Relaxed structures from a DFT study of B on C's site at the Si core of the Lomer edge dislocation in SiC (F-43m)

They can include metastable forms and reference structures, such as a clean host or a free molecule. Learned potentials proposed many of the starting structures, and made any amorphous part.

The defect in the dipole's cell (BC279Si280, charge -1), relaxed in r2SCAN:
560
Lattice="15.3561 -15.482 -1.5404 15.3562 15.482 1.5401 0 0 12.3218" pbc="T T T"
Si 15.315 -13.82 0
C 13.915 -12.653 0
C 16.967 -12.726 0
Si 15.748 -9.397 0
Si 18.828 -9.443 -0.001
Si 12.738 -9.319 0
Si 9.729 -9.207 0
C 14.276 -8.264 0
C 17.312 -8.304 0.001
C 20.427 -8.347 0.004
C 8.187 -8.195 0
C 11.27 -8.207 0
Si 6.649 -5.159 0
Si 9.726 -5.159 0
Si 12.734 -5.069 0
Si 15.731 -4.988 0
Si 18.819 -4.948 0
Si 21.966 -4.881 0
Si 25.122 -4.881 0
C 8.187 -4.177 0
C 5.178 -4.058 0
C 11.197 -4.058 0
C 14.166 -3.907 0.001
C 17.215 -3.859 0
C 20.339 -3.79 0
C 26.748 -3.79 0
C 23.544 -3.692 0
Si 7.034 -1.029 0.001
Si 9.341 -1.029 0.001
Si 4.174 -0.679 0.006
Si 12.201 -0.679 0.006
Si 1.126 -0.581 0
Si 15.249 -0.581 0
Si 18.354 -0.515 0
Si 28.733 -0.515 0
Si 21.55 -0.365 0
Si 25.538 -0.365 0
C 15.066 -14.906 1.541
Si 14.075 -11.564 1.54
Si 17.125 -11.633 1.54
C 18.759 -10.561 1.54
C 15.664 -10.49 1.54
C 12.677 -10.375 1.54
Si 8.188 -7.181 1.54
Si 11.272 -7.185 1.54
Si 14.287 -7.195 1.54
Si 17.325 -7.193 1.54
Si 20.433 -7.203 1.541
Si 23.544 -7.21 1.54
C 6.64 -6.176 1.54
C 9.734 -6.176 1.54
C 12.778 -6.118 1.54
C 15.788 -6.082 1.541
C 18.865 -6.072 1.541
C 21.988 -6.034 1.541
Si 8.187 -3.173 1.54
Si 5.25 -3.014 1.541
Si 11.125 -3.014 1.541
Si 14.041 -2.823 1.542
Si 17.095 -2.757 1.54
Si 20.255 -2.667 1.54
Si 26.832 -2.667 1.54
Si 23.544 -2.538 1.54
C 6.772 -2.05 1.541
C 9.603 -2.05 1.541
C 3.922 -1.765 1.544
C 12.453 -1.765 1.544
C 15.466 -1.671 1.541
C 18.56 -1.611 1.541
C 28.528 -1.611 1.54
C 21.771 -1.48 1.54
C 25.316 -1.48 1.54
Si 6.233 1.429 1.535
Si 10.143 1.428 1.535
Si 3.049 1.596 1.538
Si 13.326 1.596 1.538
Si 16.417 1.662 1.54
Si 19.438 1.758 1.54
Si 27.649 1.758 1.54
Si 22.255 2.085 1.54
Si 24.833 2.085 1.54
C 4.777 2.654 1.54
C 11.598 2.654 1.54
C 14.764 2.756 1.541
C 17.816 2.829 1.541
C 20.701 3.047 1.541
C 26.386 3.048 1.54
C 23.544 3.322 1.54
Si 6.616 5.946 1.54
Si 9.759 5.946 1.54
Si 12.903 6.039 1.54
Si 15.984 6.085 1.54
Si 18.994 6.163 1.54
Si 22.002 6.275 1.54
C 8.188 7.112 1.542
C 11.304 7.135 1.544
C 14.419 7.178 1.541
C 17.455 7.217 1.541
C 20.461 7.274 1.54
Si 18.997 10.412 1.54
Si 12.912 10.534 1.541
Si 16 10.494 1.541
C 14.516 11.623 1.541
C 17.565 11.575 1.541
C 8.187 2.41 1.572
Si 15.315 -13.82 3.081
C 13.916 -12.653 3.081
C 16.968 -12.725 3.081
Si 15.748 -9.397 3.081
Si 18.829 -9.444 3.081
Si 12.738 -9.319 3.081
Si 9.729 -9.207 3.081
C 20.43 -8.351 3.081
C 14.277 -8.265 3.081
C 17.314 -8.304 3.081
C 8.187 -8.195 3.08
C 11.27 -8.208 3.08
Si 6.649 -5.161 3.081
Si 9.726 -5.161 3.081
Si 12.735 -5.071 3.081
Si 15.732 -4.989 3.081
Si 18.819 -4.947 3.081
Si 21.966 -4.88 3.081
Si 25.122 -4.88 3.081
C 8.187 -4.179 3.081
C 5.178 -4.06 3.081
C 11.197 -4.06 3.081
C 14.166 -3.909 3.082
C 17.214 -3.859 3.081
C 20.339 -3.79 3.081
C 26.749 -3.79 3.081
C 23.544 -3.692 3.081
Si 7.037 -1.039 3.08
Si 9.338 -1.039 3.08
Si 4.177 -0.679 3.081
Si 12.197 -0.679 3.081
Si 1.127 -0.582 3.08
Si 15.248 -0.583 3.08
Si 18.354 -0.515 3.081
Si 28.734 -0.515 3.081
Si 21.55 -0.365 3.081
Si 25.538 -0.365 3.081
C 5.892 0.373 3.083
C 10.482 0.373 3.083
C 2.797 0.513 3.081
C 13.578 0.514 3.081
C 16.665 0.576 3.081
C 19.761 0.673 3.081
C 27.326 0.673 3.081
C 22.725 1.068 3.081
C 24.362 1.068 3.081
Si 8.187 3.569 3.086
Si 4.909 3.759 3.079
Si 11.466 3.759 3.079
Si 14.607 3.849 3.08
Si 17.657 3.917 3.081
Si 20.609 4.1 3.081
Si 26.479 4.1 3.081
Si 23.544 4.287 3.081
C 6.594 4.784 3.083
C 9.78 4.784 3.083
C 12.972 4.921 3.081
C 16.067 4.992 3.081
C 19.054 5.107 3.081
C 22.014 5.269 3.081
C 25.074 5.269 3.081
Si 11.299 8.279 3.081
Si 14.406 8.289 3.081
Si 17.444 8.287 3.081
Si 20.459 8.296 3.08
C 9.743 9.448 3.081
C 12.866 9.41 3.082
C 15.943 9.4 3.081
C 18.953 9.364 3.08
Si 14.636 12.725 3.081
Si 17.689 12.659 3.082
C 16.265 13.811 3.081
C 15.066 -14.906 4.621
Si 14.075 -11.564 4.621
Si 17.125 -11.632 4.622
C 18.759 -10.561 4.621
C 15.664 -10.49 4.621
C 12.677 -10.374 4.621
Si 8.188 -7.182 4.621
Si 11.272 -7.186 4.621
Si 14.287 -7.196 4.621
Si 17.325 -7.193 4.621
Si 20.433 -7.203 4.62
Si 23.544 -7.21 4.622
C 6.64 -6.177 4.621
C 9.735 -6.177 4.621
C 12.778 -6.119 4.621
C 15.788 -6.083 4.621
C 18.865 -6.072 4.62
C 21.988 -6.034 4.62
Si 8.187 -3.174 4.621
Si 5.251 -3.016 4.621
Si 11.124 -3.016 4.621
Si 14.04 -2.822 4.621
Si 17.095 -2.758 4.621
Si 20.255 -2.667 4.621
Si 26.832 -2.667 4.621
Si 23.544 -2.538 4.621
C 6.772 -2.05 4.621
C 9.603 -2.05 4.621
C 3.927 -1.761 4.621
C 12.447 -1.761 4.621
C 15.465 -1.67 4.621
C 18.559 -1.611 4.621
C 28.528 -1.611 4.621
C 21.771 -1.48 4.621
C 25.317 -1.48 4.621
Si 6.235 1.432 4.621
Si 10.14 1.432 4.621
Si 3.05 1.597 4.621
Si 13.325 1.597 4.621
Si 16.416 1.662 4.621
Si 19.438 1.758 4.621
Si 27.65 1.758 4.621
Si 22.255 2.085 4.621
Si 24.833 2.085 4.621
C 8.188 2.409 4.621
C 4.779 2.654 4.621
C 11.596 2.654 4.621
C 14.763 2.756 4.621
C 17.815 2.829 4.621
C 20.701 3.047 4.621
C 26.386 3.048 4.621
C 23.544 3.322 4.621
Si 6.621 5.943 4.621
Si 9.754 5.942 4.621
Si 12.902 6.038 4.621
Si 15.983 6.084 4.621
Si 18.993 6.163 4.621
Si 22.002 6.275 4.621
C 8.188 7.111 4.621
C 11.301 7.131 4.621
C 14.418 7.177 4.621
C 17.455 7.217 4.621
C 20.461 7.274 4.621
Si 18.996 10.411 4.621
Si 12.913 10.535 4.621
Si 15.999 10.493 4.621
C 14.517 11.623 4.621
C 17.565 11.573 4.622
Si 15.315 -13.82 6.162
C 13.915 -12.653 6.161
C 16.967 -12.726 6.161
Si 15.748 -9.397 6.161
Si 18.828 -9.443 6.162
Si 12.738 -9.319 6.161
Si 9.729 -9.207 6.161
C 14.276 -8.265 6.161
C 17.312 -8.304 6.161
C 20.427 -8.347 6.157
C 8.187 -8.195 6.161
C 11.27 -8.208 6.161
Si 6.649 -5.161 6.161
Si 9.726 -5.161 6.161
Si 12.735 -5.071 6.161
Si 15.732 -4.989 6.161
Si 18.819 -4.948 6.161
Si 21.966 -4.881 6.161
Si 25.122 -4.882 6.161
C 8.187 -4.179 6.161
C 5.178 -4.06 6.161
C 11.197 -4.06 6.161
C 14.166 -3.909 6.16
C 17.215 -3.86 6.161
C 20.339 -3.79 6.161
C 26.748 -3.79 6.161
C 23.544 -3.692 6.161
Si 7.037 -1.039 6.162
Si 9.338 -1.039 6.162
Si 4.177 -0.679 6.161
Si 12.197 -0.679 6.161
Si 1.127 -0.583 6.162
Si 15.248 -0.583 6.162
Si 18.354 -0.515 6.161
Si 28.734 -0.515 6.161
Si 21.55 -0.365 6.161
Si 25.538 -0.365 6.161
C 5.892 0.373 6.159
C 10.482 0.373 6.159
C 2.797 0.514 6.161
C 13.578 0.514 6.161
C 16.665 0.576 6.161
C 19.761 0.673 6.161
C 27.327 0.673 6.161
C 22.725 1.068 6.161
C 24.363 1.068 6.161
Si 8.187 3.569 6.156
Si 4.909 3.759 6.163
Si 11.466 3.759 6.163
Si 14.607 3.849 6.162
Si 17.657 3.917 6.161
Si 20.609 4.1 6.161
Si 26.479 4.1 6.161
Si 23.544 4.287 6.161
C 6.595 4.784 6.16
C 9.78 4.784 6.16
C 12.972 4.921 6.161
C 16.067 4.992 6.161
C 19.054 5.107 6.161
C 22.014 5.269 6.161
C 25.074 5.269 6.161
Si 11.298 8.279 6.161
Si 14.406 8.289 6.161
Si 17.444 8.286 6.161
Si 20.459 8.296 6.161
C 9.743 9.448 6.161
C 12.866 9.409 6.16
C 15.943 9.399 6.161
C 18.953 9.363 6.161
Si 14.637 12.724 6.161
Si 17.691 12.66 6.161
C 16.266 13.812 6.161
C 15.063 -14.907 7.701
Si 14.073 -11.564 7.702
Si 17.123 -11.633 7.703
C 18.756 -10.561 7.701
C 15.662 -10.489 7.701
C 12.676 -10.374 7.701
Si 8.188 -7.181 7.702
Si 11.272 -7.185 7.702
Si 14.287 -7.195 7.702
Si 17.325 -7.193 7.701
Si 20.433 -7.205 7.701
Si 23.544 -7.213 7.702
C 6.641 -6.176 7.702
C 9.734 -6.176 7.702
C 12.778 -6.118 7.702
C 15.788 -6.082 7.701
C 18.866 -6.073 7.701
C 21.988 -6.035 7.701
Si 8.187 -3.173 7.702
Si 5.25 -3.015 7.701
Si 11.125 -3.014 7.701
Si 14.042 -2.823 7.7
Si 17.095 -2.758 7.701
Si 20.255 -2.667 7.701
Si 26.832 -2.667 7.701
Si 23.544 -2.538 7.701
C 6.772 -2.051 7.701
C 9.603 -2.051 7.701
C 3.922 -1.765 7.698
C 12.453 -1.765 7.698
C 15.466 -1.671 7.701
C 18.56 -1.611 7.701
C 28.528 -1.611 7.701
C 21.771 -1.48 7.701
C 25.317 -1.48 7.701
Si 6.233 1.429 7.707
Si 10.143 1.428 7.707
Si 3.049 1.596 7.704
Si 13.326 1.596 7.704
Si 16.417 1.662 7.702
Si 19.438 1.758 7.702
Si 27.649 1.758 7.701
Si 22.255 2.085 7.701
Si 24.833 2.085 7.701
C 8.187 2.41 7.67
C 4.777 2.654 7.702
C 11.598 2.654 7.702
C 14.764 2.756 7.702
C 17.816 2.829 7.701
C 20.701 3.048 7.701
C 26.386 3.048 7.701
C 23.544 3.322 7.701
Si 6.616 5.946 7.702
Si 9.759 5.946 7.702
Si 12.903 6.039 7.702
Si 15.984 6.085 7.702
Si 18.994 6.163 7.702
Si 22.002 6.275 7.701
C 8.188 7.112 7.7
C 11.304 7.135 7.698
C 14.419 7.178 7.701
C 17.455 7.217 7.701
C 20.461 7.274 7.702
Si 18.996 10.411 7.701
Si 12.912 10.534 7.701
Si 15.999 10.492 7.701
C 14.516 11.622 7.701
C 17.564 11.573 7.7
Si 15.312 -13.82 9.242
C 13.913 -12.653 9.242
C 16.959 -12.727 9.242
Si 15.747 -9.397 9.242
Si 18.827 -9.444 9.242
Si 12.737 -9.319 9.242
Si 9.729 -9.207 9.242
C 14.276 -8.264 9.242
C 17.312 -8.304 9.242
C 20.428 -8.35 9.242
C 8.187 -8.195 9.242
C 11.27 -8.207 9.242
Si 6.649 -5.159 9.242
Si 9.726 -5.159 9.242
Si 12.734 -5.07 9.242
Si 15.731 -4.988 9.242
Si 18.819 -4.948 9.242
Si 21.966 -4.882 9.242
Si 25.122 -4.882 9.242
C 8.187 -4.177 9.242
C 5.178 -4.058 9.242
C 11.197 -4.058 9.242
C 14.166 -3.907 9.241
C 17.215 -3.86 9.242
C 20.339 -3.79 9.242
C 26.748 -3.791 9.242
C 23.544 -3.692 9.242
Si 7.034 -1.028 9.241
Si 9.341 -1.029 9.241
Si 4.174 -0.679 9.236
Si 12.201 -0.679 9.236
Si 1.126 -0.581 9.242
Si 15.249 -0.581 9.242
Si 18.354 -0.515 9.242
Si 28.733 -0.515 9.242
Si 21.55 -0.365 9.242
Si 25.538 -0.365 9.242
C 5.857 0.354 9.231
C 10.518 0.354 9.231
C 2.789 0.511 9.242
C 13.586 0.511 9.242
C 16.668 0.575 9.242
C 19.762 0.672 9.242
C 27.325 0.673 9.241
C 22.725 1.068 9.242
C 24.362 1.068 9.242
Si 8.188 3.575 9.231
Si 4.907 3.756 9.248
Si 11.468 3.756 9.248
Si 14.609 3.849 9.243
Si 17.658 3.917 9.242
Si 20.609 4.1 9.242
Si 26.478 4.1 9.242
Si 23.544 4.287 9.242
C 6.582 4.799 9.231
C 9.793 4.798 9.231
C 12.975 4.921 9.241
C 16.069 4.992 9.242
C 19.055 5.107 9.242
C 22.014 5.269 9.242
C 25.074 5.269 9.242
Si 11.298 8.277 9.242
Si 14.406 8.289 9.242
Si 17.444 8.286 9.242
Si 20.459 8.296 9.242
C 9.743 9.447 9.242
C 12.866 9.409 9.241
C 15.943 9.399 9.242
C 18.953 9.364 9.242
Si 14.636 12.724 9.242
Si 17.689 12.659 9.24
C 16.265 13.811 9.241
C 15.063 -14.907 10.782
Si 14.073 -11.564 10.782
Si 17.122 -11.632 10.78
C 18.756 -10.561 10.782
C 15.662 -10.489 10.782
C 12.676 -10.374 10.782
Si 8.188 -7.181 10.782
Si 11.272 -7.185 10.782
Si 14.287 -7.195 10.782
Si 17.325 -7.193 10.782
Si 20.433 -7.205 10.782
Si 23.544 -7.213 10.781
C 6.64 -6.176 10.782
C 9.734 -6.176 10.782
C 12.778 -6.118 10.782
C 15.787 -6.082 10.782
C 18.865 -6.073 10.782
C 21.988 -6.035 10.782
Si 8.187 -3.169 10.782
Si 5.251 -3.01 10.782
Si 11.124 -3.01 10.782
Si 14.04 -2.82 10.782
Si 17.095 -2.758 10.782
Si 20.255 -2.667 10.782
Si 26.832 -2.667 10.782
Si 23.544 -2.538 10.782
C 6.773 -2.045 10.782
C 9.601 -2.045 10.782
C 3.924 -1.76 10.782
C 12.451 -1.76 10.782
C 15.467 -1.671 10.782
C 18.56 -1.612 10.782
C 28.527 -1.611 10.782
C 21.771 -1.48 10.782
C 25.316 -1.48 10.782
Si 6.232 1.419 10.782
Si 10.143 1.419 10.782
Si 3.047 1.601 10.782
Si 13.328 1.601 10.782
Si 16.419 1.662 10.782
Si 19.439 1.758 10.782
Si 27.648 1.758 10.782
Si 22.255 2.085 10.782
Si 24.833 2.085 10.782
B 8.188 2.32 10.782
C 4.752 2.644 10.782
C 11.623 2.644 10.782
C 14.772 2.755 10.782
C 17.819 2.829 10.782
C 20.702 3.048 10.782
C 26.385 3.048 10.782
C 23.544 3.322 10.782
Si 6.619 5.938 10.782
Si 9.756 5.938 10.782
Si 12.904 6.038 10.782
Si 15.984 6.085 10.782
Si 18.994 6.163 10.782
Si 22.002 6.275 10.782
C 8.188 7.11 10.782
C 11.303 7.132 10.782
C 14.419 7.178 10.782
C 17.455 7.217 10.782
C 20.461 7.274 10.782
Si 18.997 10.412 10.782
Si 12.912 10.534 10.782
Si 16 10.493 10.782
C 14.516 11.622 10.782
C 17.565 11.575 10.782
C 5.857 0.354 12.333
C 10.518 0.354 12.333
C 2.789 0.511 12.322
C 13.586 0.511 12.322
C 16.668 0.575 12.322
C 19.762 0.672 12.322
C 27.325 0.673 12.322
C 22.725 1.068 12.322
C 24.362 1.068 12.322
Si 8.188 3.575 12.333
Si 4.907 3.756 12.316
Si 11.468 3.756 12.316
Si 14.609 3.849 12.321
Si 17.658 3.917 12.322
Si 20.609 4.1 12.322
Si 26.478 4.1 12.322
Si 23.544 4.287 12.322
C 6.582 4.799 12.333
C 9.793 4.798 12.333
C 12.975 4.921 12.323
C 16.069 4.992 12.322
C 19.055 5.107 12.322
C 22.014 5.269 12.322
C 25.074 5.269 12.322
Si 11.298 8.277 12.322
Si 14.407 8.289 12.322
Si 17.444 8.287 12.322
Si 20.459 8.297 12.322
C 9.743 9.447 12.322
C 12.866 9.409 12.322
C 15.944 9.4 12.322
C 18.953 9.364 12.322
Si 14.636 12.724 12.322
Si 17.691 12.662 12.322
C 16.264 13.811 12.322
